DFT results

We ran r2SCAN+rVV10 on AgCl6Na2Y (R3, #146) and found that its average partial charge on sodium by Bader partitioning is 0.88 e, its average partial charge on silver by Bader partitioning is 0.65 e, its average partial charge on yttrium by Bader partitioning is 2.18 e and its average partial charge on chlorine by Bader partitioning is -0.77 e.